Simulation summary

| Formula | System | Functional | Remark | Result |
|---|---|---|---|---|
| (101)-oriented α-cristobalite SiO2 with a single-silanol surface concentration of 4.9 × 10¹⁴ cm⁻² | C atom (in a molecule with no bond to the surface; bonded to H, 2 C and Ru; one of 5 alike) of intact adsorbed RuCpEt(CO)2, coverage 0.61 per nm² | r2SCAN on r2SCAN+rVV10 geometries | - | net Bader charge of the carbon atom in the ground state -0.16 e; C Bader charge (core-hole state, incl. hole charge) -1.22 e; Bader electrons gained by the adsorbate upon core-hole creation (overestimates the charge transfer) 0.05; difference between the highest and lowest initial-state C 1s shifts of like atoms 0.15 eV |
| hydroxylated m-HfO2(-111) with 2.3 terminal and 2.3 bridging OH groups per nm² | band of the bend of OH bonded to two Hf (the lower in wavenumber of 2 such; 2 modes per cell) at the reacting site before the step O-H* + MoF6 → O-MoF5* + HF, 1.3 nm² cell | rev-vdW-DF2 | not checked against measurements; other bonds also changed, which the equation doesn't show | IR intensity per cell from the dynamic dipole normal to the surface 49 km/mol |